DFT results

Crystal	Space group	Method	r2SCAN gap without SOC [eV]
Ag2BaF8Ti	P2/m	DFT-r2SCAN	2.18
C3H13Cl2N3OPt	P-1	DFT-r2SCAN	2.23
Br2Cl4Cs2Ge	I4/mmm	DFT-r2SCAN	1.82
C8H20I4N2Pb	P21/c	DFT-r2SCAN	2.45
C28H20N2O4	P-1	DFT-r2SCAN	2.45
Ga2MgTe4	R-3m	DFT-r2SCAN	0.29
AgBr5RbSc	C2/c	DFT-r2SCAN	2.52
BaK2Se4Th	P2/m	DFT-r2SCAN	2.35
O24P6Sn4Sr	R-3	DFT-r2SCAN	4.62
LiCaSb	Pnma	DFT-r2SCAN	1.01
Cs3F4Rb	I4/mmm	DFT-r2SCAN	6.07
calcium astatide	P-3m1	DFT-r2SCAN	3.56
Cu2MoO4	Fd-3m	DFT-r2SCAN	1.03
O12Y4Zr3	P1	DFT-r2SCAN	4.84
LiZnPO4·H2O	Pca21	DFT-r2SCAN	5.08
C11H14N2O3	P1	DFT-r2SCAN	2.68